First-principles data

Mg2SnGeN4 [I-4] | DFT (PBEsol) | effective mass of electrons: 0.18 m0
trigonal Zn₃Hg₃Mg₂S₈ [P3m1] | DFT (PBEsol) | effective mass of electrons: 0.11 m0
AgGaP2S6 [C2] | HSE06+D3(BJ) | effective mass of electrons: 0.37 m0
CsScCdBr6 [P312] | DFT (r2SCAN) (remark: doubtful) | effective mass of electrons: 1.51 m0
monoclinic HfTiZrS₆ [Cm] | r2SCAN+D3(BJ) (remark: doubtful) | effective mass of electrons: 0.78 m0
tetragonal SrBaLi₂Sb₂ [P4̄m2] | hybrid DFT (HSE06) | effective mass of electrons: 0.97 m0
rhombohedral CsAsSTe [R3m] | DFT (r2SCAN) | effective mass of electrons: 0.16 m0
rhombohedral TiTeHI [R3m] | rVV10 | effective mass of electrons: 0.89 m0
rhombohedral Nb₂Ca₃O₈ [R3̄m] | DFT (r2SCAN) | effective mass of electrons: 0.48 m0
monoclinic Pb₅S₃Te₂ [C2/m] | DFT (PBEsol) (remark: doubtful) | effective mass of electrons: 0.13 m0
tetragonal Be₄SeTe₃ [P4̄m2] | mBEEF | effective mass of electrons: 0.39 m0
rhombohedral CsB₂NbO₆ [R3̄m] | DFT (PBEsol) (remark: doubtful) | effective mass of electrons: 1.06 m0
orthorhombic AgRbH₂Br₄ [I222] | mTASK | effective mass of electrons: 0.58 m0
Li2TlAsI6 [R-3] | hybrid DFT (HSE06) | effective mass of electrons: 0.52 m0
tetragonal PbB₂S₄ [I422] | TASK (remark: doubtful) | effective mass of electrons: 1.10 m0
tetragonal AgNa₂AsTe₄ [I4̄] | DFT (PBEsol) (remark: doubtful: the gap is so narrow that the bands may be inverted) | effective mass of electrons: 0.86 m0